formula, symmetry, system, theory, avg. NN distance r_NN [angstrom], z_max − z_min of the slab's atomic positions [angstrom], minimum interatomic distance [angstrom]
BiCuCa, No. 216, "(110) facet, 11.6 Å slab", DFT-PBEsol, 2.779, 9.571, 2.660